Calculated properties

vacuum-separated HfO2 (011) slab containing 8 cation planes and constructed from the antipolar orthorhombic structure (space group Pbca), indexing cell 10.0 Å × 5.2 Å × 5.0 Å, H2O uptake of 6 per 72 Å² per side by one-shot HSE06 on r²SCAN+rVV10 orbitals and geometries (remark: this method missed its lab check; some molecules are loosely bound and turn easily; sensitive to the arrangement of H; the k-mesh can miss a band edge) -> ionisation energy (from the bulk band edge, mean of both faces) 6.92 eV
polar o-phase (Pca21) Hf0.5Zr0.5O2 (101) film with 8 layers of metal ions and vacuum on both sides, 2 H2O adsorbed for every 37 Å² of each face, alternately stacked Hf and Zr planes, polar direction parallel to c by r²SCAN+rVV10 (remark: not checked against measurements; it may have no barrier to the lower form; sensitive to the arrangement of H; only metastable; the k-mesh can miss a band edge) -> ionisation energy (polarization's negative face) 5.97 eV, electron affinity (polarization's negative face) 3.07 eV